DFT results

Crystal  Space group  System  Functional  Result  expt.
Mg4PoSe3  P-3m1  -  G0W0 from r²SCAN (with r²SCAN's spin-orbit coupling added)  minimum vertical band gap from one-shot GW with spin-orbit coupling 0.90 eV; calculated G0W0+SOC direct–fundamental gap difference 0.00 eV  -
kravtsovite (Ag2PdS)  -  -  r2SCAN  mean atomic volume 17.4 Å³ per atom  -
Zn3Ni2Hf  P6/mmm  (11-21)-oriented surface, spin polarisation off  r2SCAN  electron work function 4.31 eV  -
ZnLi2S2  P42/nmc  -  r²SCAN, without spin-orbit coupling, over all directions  electron effective mass 0.29 m0  -
Ce2SrO4  Cc  -  r2SCAN  enthalpy of formation -3.39 eV/atom  -
MgAl2O4 spinel  Fd-3m  -  PBEsol  density 3.55 g/cc; energy relative to competing phases -40 meV per atom  density = 3.6 g/cm³ (spinel, 298 K)
ThMg2S4  Pnma  (100)-oriented surface  r2SCAN  surface formation energy 0.65 J m⁻²  -
Al2Ga2O5  C2/c  -  r2SCAN  stabilisation energy of the self-trapped hole relative to the delocalised hole 0.72 eV; depth of the hole polaron level 1.99 eV  -
HfScLi2N3  P21/c  -  r2SCAN  enthalpy of formation -1.59 eV/atom  -
ZnAl2S4  P-3m1  -  G0W0 with spin-orbit coupling  calculated band gap 3.24 eV  ZnAl2S4 (spinel, Fd-3m): band gap = 3.42 eV
LiCu5As2S8  Pm  -  r2SCAN  calculated band gap 0.32 eV  -
TaGaYBaN3  P21/m  -  a learned potential, on a structure that the potential relaxed and DFT didn't  MLIP-relaxed volume (no DFT relaxation) 17.55 Å³ per atom; MLIP formation energy (MLIP-relaxed structure, no DFT relaxation) -1.253 eV/atom; ΔE_MLIP vs. competing phases (MLIP-relaxed, not DFT-relaxed) 50 meV per atom  -